According to transition-state theory on HSE06-D3(BJ)//r²SCAN+rVV10 with a ωB97M-V cluster correction, the reaction H2Se(g) → SeH* + H* (dissociative adsorption) at two bonded surface atoms (bare Si and bare Si) on otherwise H-saturated Si(110) (surface cell area 1.25 nm²) (remark: r2SCAN+rVV10 missed its lab check on barriers) has a log10 of the rate constant of crossing the barrier in s⁻¹ (from the adsorbed state, 400 °C) of 11.4, a log10 of the rate constant of crossing the barrier in s⁻¹ (from the adsorbed state, 600 °C) of 11.7, a log10 of the rate constant of crossing the barrier in s⁻¹ (from the adsorbed state, 800 °C) of 11.8 and a log10 of the rate constant of crossing the barrier in s⁻¹ (from the adsorbed state, 1000 °C) of 12.0.
At the transition-state theory on HSE06-D3(BJ)//r²SCAN+rVV10 level, the etch step (*O)2SiF(OH) + HF(g) + HF(g) → (*O)2SiF2 + HF(g) + H2O(g) (HF replacing OH, with a second HF as the proton's relay) on amorphous SiO2 surface with an OH density of 4.1 nm⁻² (initial bond lengths at one Si site: Si–F 1.59 Å, Si–O 1.59, 1.61, 1.63 Å, cell area 1.45 nm²) (remark: r2SCAN+rVV10 missed its lab check on barriers; one patch of a glass that a learned potential made; one site of one small amorphous model; the products lie above the transition state; the reference surface relaxed to a lower form; the surface is metastable, as it has a lower form) shows a log10 of the rate constant of crossing the barrier in s⁻¹ (from the adsorbed state, 25 °C) of 1.2, a log10 of the rate constant of crossing the barrier in s⁻¹ (from the adsorbed state, 250 °C) of 5.7 and a log10 of the rate constant of crossing the barrier in s⁻¹ (from the adsorbed state, 600 °C) of 8.0.
According to transition-state theory on r²SCAN+rVV10, the reaction SiCl2(g) + H* → SiHCl2* (insertion in a surface bond) at a surface Ge atom next to Ge on Si(001)-2x1:H (surface cell area 2.36 nm²) (remark: not checked against measurements) has a log10 of the rate constant of crossing the barrier in s⁻¹ (from the adsorbed state, 800 °C) of 10.1 and a log10 of the rate constant of crossing the barrier in s⁻¹ (from the adsorbed state, 1000 °C) of 10.5.